Computed values

| Compound | Case | Method | Remark | Computed mean energy of the lowest minority-spin impurity band in the gap (above the valence band edge) [eV] | Computed bottom of the lowest minority-spin impurity band in the gap (above the valence band edge) [eV] | Computed top of the lowest minority-spin impurity band in the gap (above the valence band edge) [eV] | Lowest in-gap impurity-band occupancy (minority spin) [%] | Share on Ga of the lowest minority-spin impurity band in the gap [%] | Weight of the lowest minority-spin in-gap impurity band on the atoms neighboring Ga [%] |
|---|---|---|---|---|---|---|---|---|---|
| Ga-substituted 3C-SiC (F-43m) at a doping level of 1.5×10²¹ atoms/cm³ (3.12% of C lattice positions) | periodic dopants in charge state q = 0, undoped lattice parameters from r2SCAN, w/o SOC | HSE06 on r2SCAN geometries | not checked against measurements; the valence band edge is ill-defined | 0.91 | 0.89 | 1.56 | 100 | 32 | 28 |